Calculated properties

Formula & System & Method & Remark & Ta 4f7/2 core-level binding energy relative to E$_F$ (calibrated against one experimental peak) [eV] & Ta 4f7/2 relative binding energy (substrate line set to zero) [eV] \\
\hline
adsorbate-free Ta(110) & surface Ta atom (bonded to H and 10 Ta, and to 2 Si of the adsorbate; 0.1 Å above the adsorbate-free surface's top heavy atom) beside reacted Si2H6 (split into H2Si2 (on Ta) and 4 × H (on Ta)), areal coverage of 0.81 per square nanometer & PBEsol ΔSCF on r²SCAN+rVV10 geometries & its lab check passed, but had no case like this; other products may be lower & 21.91 & 0.34 \\